Computed values

ordered Sn0.5Ge0.5Sb2Se4, two-dimensional crystal
functional: r2SCAN meta-GGA
computed energy band gap: 0.15 eV

GaCuSeTe, two-dimensional crystal
functional: rSCAN
average DOS within approximately ±0.2 eV of the Fermi level: 0.501 states/eV per atom

orthorhombic Al6Cu3IrRu4 in Amm2, (001) in-plane biaxial strain of +1%
functional: PET-MAD-S 1.6 (machine-learned potential)
energy relative to the unstrained structure: 2.839 meV per atom
mean in-plane stress σ_∥ (positive = tensile): 3.440 GPa

monoclinic ordered Ga0.25Al0.75P0.5As0.5 in Pm
functional: DFT-LDA
computed minimum direct band gap: 1.200 eV

trigonal Mo2WTa2C5 in P3m1, (0001) in-plane biaxial strain of +3%
functional: PET-OMAD-S (machine-learned potential)
mean atomic volume: 11.1 Å3/atom

monoclinic Mg2GeO2S2 in Cm
functional: DFT (PBEsol)
formation enthalpy: -1.57 eV atom⁻¹

monoclinic ZrS2 in P21/c
functional: DFT (PBEsol)
computed energy band gap: 0.48 eV
lab value: ZrS2 (P-3m1): band gap 1.7 eV

trigonal ordered W0.5Mo0.5S1.5Te0.5 in P3m1, +0.75% shear deformation between [1-100] and [0001]
functional: PBE0@PBE
computed minimum direct band gap: 2.472 eV

hcp Fe in P63/mmc, +0.75% biaxial strain in the (10-10) plane
functional: DFT (PBE)
remark: doubtful; without LO-TO splitting
ω_max(Γ): 310 cm-1

tetragonal FeMnMo2 in P4/mmm
functional: DFT (PBEsol)
average DOS within approximately ±0.2 eV of the Fermi level: 1.169 states/eV per atom
average v_F: 2.528 10⁵ m/s
DOS spin polarization near E_F: 19.73 %
highest spin moment of any atom: 1.826 Bohr magnetons

trigonal Hg6S5Te in P3m1, in the Cd6S5Te lattice
functional: DFT (PBEsol)
average nearest-neighbour interatomic distance: 2.551 Å
average distance from the Hg site to its 4 nearest neighbors: 2.577 Å

orthorhombic ordered Sn0.4Ge0.2Si0.4 in Imm2, +2.4% [100] uniaxial strain, lateral dimensions fixed
functional: GFN1-xTB (tight binding)
energy relative to the unstrained structure: 4.812 meV per atom
longitudinal stress in uniaxial tension (+) or compression (−): 2.357 GPa